[SOGGA] orthorhombic TaNbAu8 (Cmmm): computed energy band gap = 0.00 eV
[r2SCAN] hexagonal Ba2LiAuAs2 (P-6m2), -2% biaxial strain in the (10-10) plane: wavenumber of the lowest-lying optical phonon at the Brillouin zone centre (negative if imaginary) = 66.06 cm⁻¹
[optPBE-vdW] trigonal ReMoS3Te (P3m1): computed energy band gap = 0.00 eV
[LDA] orthorhombic AlPd2Ga (Cmcm) (remark: doubtful: it includes the strain energy of another functional's geometry): ΔH_f = -0.74 eV/atom
[LDA (VWN)] L10 MnNi: magnetic moment per atom = 0.00 μB per atom
[PBEsol] monoclinic Rb2CaThS4 (P2/m): electron effective mass m* = 0.73 mₑ
[LDA (VWN)] orthorhombic SrCd2O3 (Immm) (remark: doubtful: the gap is so narrow that the bands may be crossed or inverted): computed energy band gap = 0.02 eV
[HSE06] cubic Ba2FeAgO6 (Fm-3m) (remark: not the ground state): magnetic moment per atom = 0.32 μB per atom
[DD-RSH-CAM] trigonal K3ClBr2 (P-3m1): computed energy band gap = 7.96 eV
[r²SCAN+D3(BJ)-ATM] rhombohedral Sc2S3 (scandium(III) sulfide) (R-3c): mean atomic volume = 20.9 Å³ per atom
[HSE06] monoclinic Sr3Al2As4 (C2/c), at 1.5 GPa: computed min. direct gap = 1.746 eV
[LDA] Rh3PdGa2 (P-3m1) (remark: doubtful: it includes the strain energy of another functional's geometry): ΔH_f = -0.47 eV/atom